Calculated properties

Task: estimate the DFT-PBEsol result for oxygen on the phosphorus site in tetragonal PdSrP (#109) (1 in 10).
Answer: energy of substitution -0.09 eV

Task: estimate the DFT-PBEsol result for zinc on the thallium site (site 1 of 2) in monoclinic Tl2NaKO2 (#8) (1 in 12).
Answer: energy of substitution 0.27 eV

Task: estimate the r²SCAN+rVV10 result for zinc on the germanium site in rhombohedral GeTe (1 in 16) (remark: doubtful: it includes the strain energy of another functional's geometry).
Answer: energy of substitution -0.31 eV

Task: estimate the DFT (LDA) result for Sn substituting for Ge in GeS2 (P42/nmc) (1 in 8) (remark: doubtful: it includes the strain energy of another functional's geometry).
Answer: energy of substitution 0.05 eV

Q: What does r²SCAN+SOC give for lead on the hafnium site in cubic Zr2Hf6N (#225) (1 in 24) (remark: doubtful: it includes the strain energy of another functional's geometry)?
A: The energy of substitution is 0.40 eV.

Q: What does BEEF-vdW give for mercury on the antimony site (site 1 of 3) in monoclinic BiSb3S6 (#11) (1 in 12) (remark: doubtful: it includes the strain energy of another functional's geometry)?
A: The energy of substitution is 1.35 eV.

Task: estimate the rVV10 result for cobalt on the tellurium site in hexagonal GaTe (#194) (1 in 16).
Answer: energy of substitution 3.24 eV

Task: estimate the hybrid DFT (HSE06) result for V substituting for Ta in TaSnPtS6 (P1) (1 in 4) (remark: doubtful: it includes the strain energy of another functional's geometry).
Answer: energy of substitution -1.85 eV

Q: What does DFT (r2SCAN) give for tantalum on the tungsten site (site 5 of 5) in monoclinic CuIr5MoW5 (#6) (1 in 10)?
A: The energy of substitution is -0.62 eV.

Q: What does r²SCAN+SOC give for indium on the tin site (next to 2 Si and 2 Sn) in orthorhombic Sn3Ge8Si (#25) (1 in 12) (remark: doubtful: it includes the strain energy of another functional's geometry)?
A: The energy of substitution is 0.00 eV.

Q: What does DFT (r2SCAN) give for antimony on the selenium site (site 1 of 3) in trigonal HgCdSeTe (#156) (1 in 9)?
A: The energy of substitution is 1.42 eV.

Task: estimate the PET-OMat-S (machine-learned potential) result for phosphorus on the selenium site in tetragonal MgSe (#136) (1 in 16).
Answer: energy of substitution 2.21 eV